First-principles data

1. TiV2Mo (010) in #71: r2SCAN+rVV10 surface formation energy 2.63 J/m²
2. ZrPtSi in Pnma, (210) surface: DFT (r2SCAN) surface formation energy 1.86 J/m²
3. chalcopyrite CuGaS2 (111): DFT (r2SCAN) (remark: may be polar) surface formation energy 0.74 J/m²
4. Ce3GaC in Pm-3m, (110) surface: DFT (r2SCAN) (remark: perhaps lowered by a distortion) surface formation energy 0.94 J/m²
5. Y3C in P-3m1, (01-13) surface: r2SCAN+D4 surface formation energy 1.09 J/m²
6. Ba2AlGe2 in C2/m, (100) surface: DFT (r2SCAN) surface formation energy 0.23 J/m²
7. NdBi in Fm-3m, (100) surface: r2SCAN+rVV10 surface formation energy 0.68 J/m²
8. MgCd2Se3 (010) in #9: r2SCAN+rVV10 surface formation energy 0.52 J/m²
9. Sr3Ga3N5 (100) in #2: DFT (r2SCAN) surface formation energy 0.91 J/m²
10. MnAsS3 (010) in #12: r2SCAN+rVV10 (remark: may be polar) surface formation energy 0.47 J/m²
11. AgZnGaS3 (103) in #122: r2SCAN+rVV10 surface formation energy 0.64 J/m²
12. TaNi6Al (10-10) in #194, nonmagnetic calculation: DFT (r2SCAN) surface formation energy 2.60 J/m²
13. KMgBO3 (110) in #198: DFT (r2SCAN) surface formation energy 0.77 J/m²
14. Pd12Au6Sn (0001) in #148: DFT (r2SCAN) surface formation energy 1.27 J/m²
15. Nb21S8 (100) in #87: DFT (r2SCAN) surface formation energy 1.83 J/m²
16. GdCuIn (20-21) in #189: DFT (r2SCAN) surface formation energy 1.19 J/m²
17. LiLuCl4 (100) in #13: DFT (r2SCAN) (remark: may be polar) surface formation energy 0.97 J/m²
18. CaGa5 in P6/mmm, (21-30) surface: r2SCAN+rVV10 surface formation energy 0.59 J/m²
19. CsPb2I5 (211) in #140: r2SCAN+rVV10 surface formation energy 0.26 J/m²
20. ordered CdGeSb0.5As1.5 (30-1) in #5: r2SCAN+rVV10 surface formation energy 0.67 J/m²
21. CaAl2Si2-type BaCd2As2 (10-11): r2SCAN+rVV10 surface formation energy 0.53 J/m²
22. YMg11Ni (021) in #12, nonmagnetic calculation: DFT (r2SCAN) surface formation energy 0.83 J/m²
23. Na2UO4 (100) in #55: DFT (r2SCAN) surface formation energy 0.58 J/m²
24. Hf2Sb3Te (10-1) in #8: r2SCAN+rVV10 surface formation energy 0.93 J/m²